Co15Ni2Sn [#129]
functional: DFT-r2SCAN
rigidity modulus: 93 GPa
modulus of elasticity: 242 GPa

pyrochlore La2Hf2O7 [Fd-3m]
functional: DD-r2SCANH with spin-orbit coupling
energy by which the lowest direct gap exceeds the band gap with the DD-r2SCANH functional: 0.00 eV

Ti2Ta2AlC3 MAX phase, (10-12) facet
functional: DFT-r2SCAN
vacuum work function: 4.0 eV

K7AgBiTa7O24 [#160]
functional: r2SCANh
computed SOC-corrected band gap: 2.39 eV
mass density: 7.29 g/cm3
formation energy with respect to competing phases: 26 meV/atom

FeSiB [#12]
functional: DFT-r2SCAN
bulk elastic modulus: 213 GPa

Sn3Ta5O15 [Pc]
functional: DFT-r2SCAN
atomic volume: 14 Å³/atom

Mg2HgTe3 [Cmc21], Sb on Te's site
functional: the study of a defect (r2SCAN+rVV10, along one configuration coordinate)
room-temperature spectral width of the acceptor emission: 0.31 eV
HR factor of the defect: 12.9

CrGa4 [#229], (110) facet, without spin polarization
functional: DFT-r2SCAN
vacuum work function: 3.9 eV

RhHfF7 [P21/c]
functional: DFT-r2SCAN
ΔEf: -3.0 eV atom⁻¹

Ca3Ir4Ge13 [#223]
functional: DFT-r2SCAN
atomic volume: 18 Å³/atom

Ga2SnBi2 [#139], (112) facet
functional: r2SCAN+rVV10
remark: perhaps lowered by a distortion
specific surface energy: 0.4 J/m^2

Ta2Co3Rh3 [#229]
functional: DFT-r2SCAN
bulk elastic modulus: 245 GPa

Ni2MoO6 [P321]
functional: r2SCAN+U
ΔEf: -1.3 eV atom⁻¹

CuGeSiO5 [#58]
functional: r2SCAN+U+rVV10
total magnetic moment per atom: 0.0 μB/atom

PbLa7GaAl7O24 [R3], (10-14) surface
functional: DFT-r2SCAN
remark: may be polar
specific surface energy: 1.5 J/m^2

palmierite-type Ba3Nb2O8 [#166], (10-11) facet
functional: DFT-PBEsol
specific surface energy: 0.5 J/m^2

PtIn2Te2Se2 [#156]
functional: r2SCAN+rVV10
atomic volume: 29 Å³/atom

Sr4Sb2S [I-42d]
functional: DFT-HSE06
computed minimum direct band gap: 1.65 eV
computed SOC-corrected band gap: 1.48 eV

NbRh4Ga3 [#12]
functional: DFT-r2SCAN
atomic volume: 14 Å³/atom

Cs2Cu3Se4 [#69]
functional: DFT-r2SCAN
rigidity modulus: 8 GPa
modulus of elasticity: 21 GPa

Ti3Ge [#63]
functional: DFT-r2SCAN
ΔEf: -0.4 eV atom⁻¹

ordered Ba0.75Sr0.25O2 [#13]
functional: r2SCAN+rVV10
rigidity modulus: 41 GPa
modulus of elasticity: 105 GPa

CaTa2O6 [#62]
functional: derived from the study of a defect (r2SCAN, against HSE06's band edges), and from the study of self-trapping (r2SCAN, with the carrier's self-interaction removed)
reaction energy for replacement of a hole by a proton: -1.97 eV

CuC2NH2Br [#2]
functional: r2SCAN+D4
mass density: 3.25 g/cm3
formation energy with respect to competing phases: 208 meV/atom